Calculated properties

Compound, Symmetry, System, Theory, Formation energy E_f [eV]
InGeSe₃, P3̄1m, "neutral vacant Ge site, Ge-rich limit", r²SCAN+rVV10, 2.22